DFT results

[revTPSS] LaRhCu [Pnma]: calculated VBM–CBM gap = 0.0 eV
[r2SCAN meta-GGA] tetragonal Ga-Sn-Bi compound GaSn2Bi [No. 122]: V/N = 34 A^3/atom